* tetragonal ordered Mg0.25Cd0.25Zn0.5S (I-4): HSE06+BSE refractive index at 589 nm with excitons 2.483
* PdNi2Ga (P4/mmm): r2SCAN+rVV10 formation energy -0.31 eV per atom